A neutral oxygen vacancy in tetragonal gamma-lithium aluminium oxide was studied in DFT (r2SCAN), where its change of the net moment by a vacancy equals 0.00 μB.
Within r2SCAN+rVV10, a neutral O vacancy in AlVO4 [Cmcm] is found to have a change of the net moment by a vacancy of 2 μB.
Within DFT (r2SCAN), a neutral molybdenum vacancy in YMoS3 [No. 148] is found to have a change of the net moment by a vacancy of 0.00 μB.
A neutral iridium vacancy in Ir2Ga [No. 62] was studied in DFT (r2SCAN), where its change of the net moment by a vacancy equals 0.00 μB.
Within DFT (r2SCAN), a neutral lead vacancy in K2Pb3O4 [No. 1] is found to have a change of the net moment by a vacancy of 0.00 μB.
A neutral antimony vacancy in Lu5Ag2Sb [No. 140] was studied in r2SCAN+rVV10, where its change of the net moment by a vacancy equals 0.00 μB.
Within DFT (r2SCAN), a neutral N vacancy in Mn4VN5 [P4/nmm] is found to have a change of the net moment by a vacancy of 0.32 μB.
A neutral Hg vacancy in Hg2AlBr5 [P21] was studied in r2SCAN+rVV10, where its change of the net moment by a vacancy equals 0.00 μB.